| formula | space group | system | functional | remark | result |
|---|---|---|---|---|---|
| polar orthorhombic HfO<sub>2</sub> | Pca2<sub>1</sub>, No. 29 | H-Ta pair (H<sub>i</sub>–Ta<sub>Hf</sub>), charge -3, spin 1/2, about C1 symmetry, nucleus: O with 3 Hf at 2.10 to 2.24 Å and 1 Ta at 2.33 Å, 2.33 Å from the atom with the most spin | r2SCAN on HSE06 geometries | the electron may be partly the host's own; in a test radical the isotropic part was over 25% off the all-electron value | ¹⁷O A<sub>iso</sub> -13.2 MHz; ¹⁷O dipolar hyperfine coupling T (A∥ = a<sub>iso</sub> + 2T) -3.41 MHz |
| monoclinic ZrO2 | P21/c | Ti on Zr's site next to interstitial O, charge +1, spin 1/2, about C1 symmetry, nucleus: O with 1 O at 1.35 Å and 3 Zr at 2.20 to 2.78 Å, part of the defect and with the most spin | HSE06 | - | ¹⁷O A<sub>iso</sub> -46.8 MHz; ¹⁷O dipolar hyperfine coupling T (A∥ = a<sub>iso</sub> + 2T) -102 MHz; integrated spin magnetization in the atom's Voronoi volume 0.550 electrons; s-orbital spin population in the atom's PAW sphere 0.009 electrons; spin-up minus spin-down p occupation in the atom's PAW sphere 0.494 electrons |
| theta-Al2O3 | C2/m | N on O's site next to a vacancy of O, charge 0, spin 1/2, on the O site with 3 Al at a mean 1.83 Å and the O site with 4 Al at a mean 1.93 Å, about Cs symmetry, nucleus: O with 3 Al at 1.75 to 1.87 Å, 3.41 Å from the atom with the most spin, mean of 2 alike | r2SCAN on HSE06 geometries | this charge is never the stable one; in a test radical the isotropic part was over 25% off the all-electron value | ¹⁷O A<sub>iso</sub> -9.15 MHz; ¹⁷O dipolar hyperfine coupling T (A∥ = a<sub>iso</sub> + 2T) -2.28 MHz |